First-principles data

Q: What does DFT (r2SCAN) give for BaCa<sub>5</sub>Mg<sub>4</sub> (P4/mmm)?
A: The calculated VBM–CBM gap is 0.00 eV.

Task: estimate the r²SCAN+U+rVV10 result for KFe<sub>3</sub>Cl<sub>8</sub> (C2/m).
Answer: electric field gradient V<sub>zz</sub> at K -1.74 ×10²¹ V/m², K-site field-gradient asymmetry parameter 0.05, unsigned quadrupole coupling constant (QCC) of K 2.54 MHz and frequency of the uppermost K NQR line 1.27 MHz

Q: What does DFT (r2SCAN) give for Y<sub>2</sub>CuAu<sub>3</sub>Si<sub>4</sub> (P-4m2)?
A: The calculated electronic band gap E<sub>g</sub> with SOC included is 0.00 eV.

Q: What does DFT (r2SCAN) give for Co<sub>2</sub>VSi (P4/mmm)?
A: The ρλ along the worst axis is 16.0 ×10⁻¹⁶ Ω m².

Task: estimate the DFT (r2SCAN) result for NiRhZn<sub>4</sub> (C2/m).
Answer: CIELAB lightness L* 79, colour parameter a* 0.00, color parameter b* 10 and CIELAB chroma C* 10

Task: estimate the DFT (r2SCAN) result for the 119Sn Mössbauer effect in SrZnSn(PO<sub>4</sub>)<sub>2</sub> (P-1).
Answer: isomer shift (IS) at the Sn site relative to CaSnO<sub>3</sub> or SnO<sub>2</sub> 3.08 mm/s, electric quadrupole splitting at the tin nucleus 2.07 mm/s, electric field gradient V<sub>zz</sub> at Sn -24.9 ×10²¹ V/m² and Sn-site field-gradient asymmetry parameter 0.15

Task: estimate the DFT (r2SCAN) result for Er₂CuB₄O₁₀ (P2₁/c, monoclinic).
Answer: modulus of rigidity (G) 121 GPa, elastic modulus 304 GPa, Poisson ratio (ν) 0.26, density 6.59 g/cm³, bulk modulus under hydrostatic loading 207 GPa and universal elastic anisotropy index 0.09

Task: estimate the DFT (r2SCAN) result for Zr<sub>4</sub>TiN<sub>5</sub> (I4/m).
Answer: bulk modulus B<sub>0</sub> 263 GPa